Computed values

According to PET-MAD-S 1.6 (machine-learned potential), the (10-10) surface of Y3CuAl5 (space group P-62m) (12.0 Å film) has a surface energy of 1.44 J/m².
According to HSE06, the (1 0 1) surface of Sr6Sb3O2 (space group I4/mmm) (9.7 Å thin film) (remark: doubtful: it includes the strain energy of another functional's geometry) has a surface energy of 0.53 J/m².
At the BEEF-vdW level, the (0 0 1) surface of Hf3CoGa3 intermetallic (space group C2/m) (12.4 Å thin film) (remark: doubtful: it includes the strain energy of another functional's geometry) shows a surface energy of 1.96 J/m².
According to PBEsol, the (11-20) surface of BaAgF6 (space group R-3m) (11.3 Å film) has a surface energy of 0.15 J/m².